Calculated properties

MoO3(100) on top of Se(10-10) by r2SCAN+rVV10 with HSE06 band edges => valence offset (film less substrate) -2.98 eV, conduction offset (film less substrate) -1.36 eV
ZnSiAs2(110) on top of KBr(100) by r2SCAN+rVV10 with HSE06 band edges => valence offset (film less substrate) 2.29 eV, conduction offset (film less substrate) -1.53 eV
rhombohedral MoS2(0001) on top of MgSiN2(010) by r2SCAN+rVV10 with HSE06 band edges => valence offset (film less substrate) 0.804 eV, conduction offset (film less substrate) -3.37 eV
P-3m1 Er2O2Se(0001) on I-42d CuGaSe2(101) by r2SCAN+rVV10 with HSE06 band edges (remark: 4f levels left out) => valence offset (film less substrate) -0.310 eV, conduction offset (film less substrate) 1.30 eV
Fm-3m MgSe(100) on F-43m InP(110), fit 2 by r2SCAN+rVV10 with HSE06 band edges => valence offset (film less substrate) -0.701 eV, conduction offset (film less substrate) 0.454 eV
Sr2TiO4(001) on top of BaSnO3(100) by r2SCAN+rVV10 with HSE06 band edges => valence offset (film less substrate) 0.493 eV, conduction offset (film less substrate) 1.44 eV
Ba3P2O8(0001) on top of GaP(110) by r2SCAN+rVV10 with HSE06 band edges => valence offset (film less substrate) 0.232 eV, conduction offset (film less substrate) 5.08 eV
BeS(100) on top of Sr3SiO(010), lattice match 4 by r2SCAN+rVV10 with HSE06 band edges => valence offset (film less substrate) -4.15 eV, conduction offset (film less substrate) -0.751 eV
KN3(112) on top of KCuO2(010) by r2SCAN+rVV10 with HSE06 band edges => valence offset (film less substrate) 0.865 eV, conduction offset (film less substrate) 3.44 eV
BaSrTi2O6(100) [perovskite (110)] on top of CuInSe2(110) by r2SCAN+rVV10 with HSE06 band edges => valence offset (film less substrate) -2.94 eV, conduction offset (film less substrate) -0.379 eV
MgAl2Se4(0001) on top of Ge2Sb2Te5(0001) by r2SCAN+rVV10 with HSE06 band edges => valence offset (film less substrate) -0.687 eV, conduction offset (film less substrate) 0.939 eV
HfO2(010) [Pbca] on top of YNbO4(010) by r2SCAN+rVV10 with HSE06 band edges => valence offset (film less substrate) 0.409 eV, conduction offset (film less substrate) 1.23 eV
Pa-3 MgSe2(100) on P42/mnm TiO2(100) by r2SCAN+rVV10 with HSE06 band edges => valence offset (film less substrate) 2.39 eV, conduction offset (film less substrate) 1.68 eV
P-3m1 SrMg2Bi2(0001) on P3221 SiO2(10-10) by r2SCAN+rVV10 with HSE06 band edges => valence offset (film less substrate) 5.73 eV, conduction offset (film less substrate) -1.57 eV
Rb2Se3(010) on top of SrBi2Ta2O9(100) by r2SCAN+rVV10 with HSE06 band edges => valence offset (film less substrate) 1.57 eV, conduction offset (film less substrate) -0.625 eV
SiC(110) [F-43m] on top of InAs(110), lattice match 2 by r2SCAN+rVV10 with HSE06 band edges => valence offset (film less substrate) -1.07 eV, conduction offset (film less substrate) 0.859 eV